Calculated properties

Crystal  Space group  Case  Theory  Remark  Result
gaseous WO2  -  -  PBE0-D3(BJ)//ωB97X-D3(BJ)  spin-contaminated  relative energy of the triplet state (singlet taken as zero) 9.5 kJ mol⁻¹
m-hafnium oxide  -  technetium dopant on a hafnium site, total spin moment of 1 μB in the +2 charge state and 2 μB in the +1 charge state  DD-r2SCAN  such values missed their lab check  vertical emission energy for radiative capture of an electron by the defect in charge state +2 4.29 eV; vertical photoionisation energy for electron release from charge state +1 6.27 eV
underdense amorphous InGaZnO4 of density 5.24 g/cm³  -  metal atom (of those within 4 Å) whose 1s level changes most at interstitial H (charge +1)  HSE06 ΔSCF on r2SCAN geometries  not checked against measurements; a learned potential made the glass; without the cell's charged background, about 0.2 eV higher per unit of positive charge; some sites aren't minima in HSE06  Ga 2p binding energy minus its mean value in the defect-free film (averaged over 11 Ga sites) 0.27 eV; lower end of the range of Ga 2p binding-energy shifts ΔEb at 11 Ga sites (zero at the Ga mean of the film without defects) -0.03 eV; Ga 2p core-level binding energy shift relative to the Ga average in the defect-free film (maximum over 11 sites where the atom is Ga) 0.69 eV
anatase TiO2 with 2 Al for Ti and 2 interstitial Li in 8 formula units  -  lowest arrangement found, stress-free, space group P-4m2, the ideal anatase cell's axes a ≤ b, single domain at 0 K and fixed strain  r2SCAN+rVV10 with PBEsol's Born charges and ε∞  this method missed its lab check  dielectric constant along b between fields of ±1 MV/cm 69.3; field-induced polarization along b at 1 MV/cm 6.05 μC/cm²; ESD at 1 MV/cm along b 2.75 J/cm³
amorphous In-Ga-Zn oxide (In:Ga:Zn = 5:1:6)  -  Zn atom (bonded to 5 O at 2.02 to 2.22 Å), defect-free, quenched sample 2  r2SCAN with semicore states  such values missed their lab check; a learned potential made the glass  C_Q (e²qQ/h) of ⁶⁷Zn 26.3 MHz
4H-SiC  P63mc  P on Si's site next to interstitial H, on the hexagonal site of Si, net spin 1 μB at charge +1 and 0 μB at charge 0, in a metastable form at charge 0  HISS  one charge is never the lowest (negative U); such values missed their lab check  energy released on relaxing charge state +1 from the equilibrium geometry of charge state 0 to its own 0.60 eV; Huang–Rhys factor S for relaxation in charge state +1 from the geometry of charge state 0 11; 1D effective phonon energy ħΩ, charge +1, +1/0 CCD 51 meV; energy released on relaxing charge state 0 from the equilibrium geometry of charge state +1 to its own 0.58 eV; Huang–Rhys factor S for relaxation in charge state 0 from the geometry of charge state +1 8.4; 1D effective phonon energy ħΩ, charge 0, +1/0 CCD 63 meV
amorphous In-Zn-O with In:Zn = 2:1  -  In atom (bonded to 4 O and 1 H; to 5 O without the defect; 1.96 Å from the defect) at interstitial H (charge -1; as H on metal; nearest metals Zn at 1.7 Å, In at 2.0 Å, Zn at 2.7 Å, In at 2.8 Å and In at 3.2 Å)  HSE06 on r2SCAN geometries  such values missed their lab check, which had only other elements; a learned potential made the glass; usually not the lowest form at this charge  ¹¹⁵In quadrupole coupling C_Q (eQV_zz/h) -225 MHz
monoclinic gallium oxide  -  Li_Ga defect, 6-fold O-coordinated Ga site, mean distance 2.00 Å, total magnetic moment 1 μB for q = -1 and 0 μB for q = -2, metastable configuration for q = -1  r²SCAN  such values missed their lab check  spectral width of the emission at T = 0 K (e⁻ capture, initial q = -1) 0.45 eV